Simulation summary

With DFT-r2SCAN, we obtain for Nb4N5 (I4/m) a stiffness matrix element C11 of 548 GPa, a stiffness matrix element C12 of 125 GPa, a stiffness matrix element C13 of 149 GPa, a stiffness matrix element C33 of 684 GPa, a stiffness matrix element C44 of 136 GPa and a stiffness matrix element C66 of 164 GPa.
With DFT-r2SCAN, we obtain for YMgAgGa (F-43m) a modulus of rigidity of 30.9 GPa, an elastic modulus (E) of 80.9 GPa, a Poisson ratio of 0.31, a calculated density of 5.87 g/cm3, a modulus of hydrostatic compression of 70.7 GPa and a universal anisotropic index of 0.70.
Calculations on Ca2Pd2P (Immm) with DFT-r2SCAN yield a width of the hyperbolic region of 1.02 eV and a mean imaginary dielectric constant ε₂ due to interband transitions at wavelengths of 800 to 2500 nm of 6.8.
Calculations on Ca8Mg5Fe2Si16O48 (C2) with r2SCAN+U yield a ΔHf of -3.16 eV/atom.
Calculations on CuAl (I41/amd) with DFT-r2SCAN yield a stiffness matrix element C11 of 165 GPa, a stiffness matrix element C12 of 130 GPa, a stiffness matrix element C13 of 83.9 GPa, a stiffness matrix element C33 of 214 GPa, a stiffness matrix element C44 of 18.8 GPa and a stiffness matrix element C66 of 35.8 GPa.
With DFT-r2SCAN, we obtain for Ca2Pd5Zn4 (Fmmm) a stiffness matrix element C44 of 23.6 GPa, a stiffness matrix element C55 of 36.8 GPa and a stiffness matrix element C66 of 31.8 GPa.
With r2SCAN+rVV10, we obtain for MnAl2Te4 (Pnma) an average volume per atom of 29.1 Å³ per atom.
With DFT-r2SCAN, we obtain for ordered Zr0.5Ti0.5B2 (P6/mmm) a ħω_p (intraband, unscreened) of 4.04 eV, a lowest of the three principal unscreened plasma energies of 3.65 eV, a lowest plasmon energy ħω_pl of 21.94 eV, a solar absorptance at zero transmittance of 43 %, a daylight transmission at 10 nm thickness of 21 % and a width of the hyperbolic region of 0.00 eV.
With r2SCAN+rVV10, we obtain for RbNa2Sn2Br7 (Imm2) a ΔHf of -1.32 eV/atom.
Calculations on Pd2VAl (P4/mmm) with DFT-r2SCAN yield a ħω_p (intraband, unscreened) of 3.79 eV, a lowest of the three principal unscreened plasma energies of 3.47 eV, a lowest plasmon energy ħω_pl of 16.64 eV, a solar absorptance at zero transmittance of 43 %, a daylight transmission at 10 nm thickness of 20 % and a width of the hyperbolic region of 0.00 eV.
With DFT-r2SCAN, we obtain for BaCuAl2 (R-3m) a mean Bader effective charge QB of Ba of 1.10 e, a mean Bader effective charge QB of Cu of -1.92 e and a mean Bader effective charge QB of Al of 0.41 e.
Calculations on Rh4CuIn3 (P4/mmm) with DFT-r2SCAN yield a Rh 4d partial density of states at the Fermi level per eV per Rh atom of 0.63, a Cu 3d partial density of states at the Fermi level per eV per Cu atom of 0.24, an In 5s partial density of states at the Fermi level per eV per In atom of 0.017 and an In 5p partial density of states at the Fermi level per eV per In atom of 0.11.
Calculations on MnNb3O6 (C2/m) with r2SCAN+U yield a stiffness matrix element C11 of 313 GPa, a stiffness matrix element C12 of 134 GPa, a stiffness matrix element C13 of 119 GPa, a stiffness matrix element C22 of 378 GPa, a stiffness matrix element C23 of 127 GPa and a stiffness matrix element C33 of 304 GPa.
With DFT-r2SCAN, we obtain for YNiRu2C (P4/mmm) a ħω_p (intraband, unscreened) of 3.46 eV, a lowest of the three principal unscreened plasma energies of 2.41 eV, a lowest plasmon energy ħω_pl of 12.94 eV, a solar absorptance at zero transmittance of 48 %, a daylight transmission at 10 nm thickness of 23 % and a width of the hyperbolic region of 0.00 eV.
With DFT-r2SCAN, we obtain for AuNb(PO4)2 (C2/m) a mean Bader effective charge QB of Au of 0.56 e, a mean Bader effective charge QB of Nb of 3.04 e, a mean Bader effective charge QB of P of 3.91 e and a mean Bader effective charge QB of O of -1.43 e.
Calculations on V4Cr5Al (P4/mmm) with DFT-r2SCAN yield an average Bader volume of V of 11.7 Å3, an average Bader volume of Cr of 14.4 Å3 and an average Bader volume of Al of 12.6 Å3.